Calculated properties

When As substituting for Si in C40 NbSi2 (space group P6422) (5.56% As) is calculated with r2SCAN, the a-axis length is 4.802 Å, the cell parameter along the c axis is 6.588 Å, the mean dopant–neighbour distance over the 14 closest atoms is 2.883 Å and the atomic volume change ΔΩ/Ω_0 is 0.561 %.
When L12 PtNi3 is calculated with PBEsol, the bulk modulus B_0 is 235 GPa.